DFT results

PET-OMat-S (machine-learned potential) predicts that tetragonal GeSn2N4 in I-42d, #122 (at 4 GPa) has a volume of 13 Å³/atom.
DFT-LDA predicts that rhombohedral SnCdTe2 in R-3m, #166 (at 3 GPa) has a volume of 27 Å³/atom.
r²SCAN predicts that a 2D sheet of ordered W0.5Mo0.5Te2 (-0.8% in-plane biaxial strain) has an electron affinity of 3.7 eV.
Experiment gives NbO2 (I41/a) a density of 5.9 g/cm³ (X-ray). GGA-PBEsol gives tetragonal NbO2 in I41/amd, #141 a density of 5.943 g/cm³, a mean distance to the nearest neighbour of 2.001 Å, a lattice constant a of 4.002 Å, a lattice constant c of 8.715 Å and a mean distance from the Nb site to its 6 nearest neighbours of 2.047 Å.
MACE-MPA-0 (machine-learned potential) gives cubic Sr2HfPbO6 in Fm-3m, #225 (at 3 GPa) a volume of 15 Å³/atom.
WC gives a 2D sheet of W3S4Se2 (+1.2% in-plane biaxial strain) a calculated smallest direct gap of 1.565 eV.
HSE predicts that orthorhombic PbHg2ZnTe4 in Pmm2, #25 has a calculated smallest direct gap of 1.260 eV.
GGA-PBEsol predicts that Zr2GeO3 in P-6m2 has a volume of 13 Å³/atom.
MACE-MPA-0 (machine-learned potential) gives monoclinic CrFeB8 in P2/m, #10 (-3% [100] uniaxial strain) an energy relative to the unstrained cell of 9.658 meV/atom and a uniaxial stress, positive in tension of -14.09 GPa.
GGA-PBEsol gives monoclinic TiGeSi in C2/c, #15 ((001)-plane biaxial strain: -1.6%) a volume of 14 Å³/atom.
MACE-MPA-0 (machine-learned potential) gives monoclinic ordered In0.5Ga0.5S0.5Te0.5 in Pm, #6 a shear modulus (Hill average) of 10.28 GPa, a Young's modulus (Hill average) of 26.88 GPa, a Poisson's ratio (Hill average) of 0.308, a longitudinal speed of sound in a polycrystal of 2.834 km/s, a transverse speed of sound in a polycrystal of 1.492 km/s and an elastic Debye temperature of 158.2 K.
SevenNet-0 (machine-learned potential) predicts that hexagonal AgCuAl2 in P-6m2, #187 ((10-10)-plane biaxial strain: +3%) has an energy relative to the unstrained cell of 7.660 meV/atom and a mean in-plane stress, positive in tension of 2.646 GPa.